formula & system & functional & remark & log10 of the site-normalized net reaction rate in s⁻¹ at 150 °C, with competing channels neglected & log10 of the site-normalized net reaction rate in s⁻¹ at 250 °C, with competing channels neglected & log10 of the site-normalized net reaction rate in s⁻¹ at 350 °C, with competing channels neglected \\
\hline
non-crystalline SiO2 with 4.1 surface OH groups per square nanometer & reaction O-H* + Ru(PhEt)(Et-chd) → O-Ru(PhEt)(Et-chd·H)* (Ru(PhEt)(Et-chd) = (1-ethyl-1,4-cyclohexadiene)(ethylbenzene)ruthenium) at a full inhibitor layer of bis(dimethylamino)dimethylsilane (bound by SiMe2(NMe2)2 + H* → SiC4H12N* + C2H7N; 2.1 per nm²), 10 Pa gas pressure, 1.45 nm² cell & transition-state theory on rev-vdW-DF2//r2SCAN+rVV10 & not checked against measurements; a structure isn't fully relaxed; from a constrained structure, not a true saddle; includes a rearrangement of the surface; one patch of a glass that a learned potential made; the final products' energy is unknown; the slab has a lower form; with estimated vibrations & -43.2 & -35.3 & -30.0 \\